Simulation summary

## thermal atomic layer deposition of molybdenum from Mo(N(CH₃)₂)4 and CH₃CH₂OH on the Mo(110) surface, doses: 10 Pa for 2 s then 100 Pa for 10 s, with 5 s purges
a mean-field microkinetic model on optB88-vdW//rev-vdW-DF2 (worse than guessing on published processes) results
remark: this model missed its lab check; the model has no sink for the precursor's carbon, so any that stays limits growth; saturation is unsure, as dense layers rebuild the surface; no growth of Mo, with solid C favoured; that may be false, as this functional puts deposition too far uphill
net Mo growth per cycle (100 °C): 0.00 atoms/nm²
net Mo growth per cycle (200 °C): 0.00 atoms/nm²
net Mo growth per cycle (300 °C): 0.00 atoms/nm²
net Mo growth per cycle (400 °C): 0.00 atoms/nm²

## Si (silicon), W_Si, charge 0, spin 1, about Td symmetry, nucleus: Si with 3 Si at 2.36 Å and 1 W at 2.45 Å, 2.45 Å from the atom with the most spin, mean of 4 alike
r2SCAN on HSE06 geometries results
net spin on the atom (in its Voronoi cell): 0.028 electrons

## the gas-phase reaction NiCl2(OH2) → NiCl2 + H2O
a collision-limit estimate on r2SCAN-D4//PBE0-D3(BJ) results
remark: not checked against measurements
log10 of an upper bound on the high-pressure rate constant in s⁻¹ (200 °C): 7.7
log10 of an upper bound on the high-pressure rate constant in s⁻¹ (300 °C): 9.0
log10 of an upper bound on the high-pressure rate constant in s⁻¹ (400 °C): 10.0

## hydrogen adatom on the HfSi (210) facet terminated by Si (axis convention b < c < a)
rev-vdW-DF2 results
remark: this method missed its lab check
formation energy (against H2(g)): -0.23 eV